{"compound": "clean silicon (001) surface with a 2×1 reconstruction", "system": "reaction GaCl3(g) → GaCl2* + Cl* (dissociative adsorption; the two halves go to the two atoms of one dimer) at whichever two nearby dimer atoms give the lowest path (bare Si and bare Si), cell cross-section 2.36 nm² parallel to the surface", "method": "HSE06-D3(BJ)//r2SCAN+rVV10", "remark": "not checked against measurements", "product energy referenced to the separated reactants [eV]": -3.06}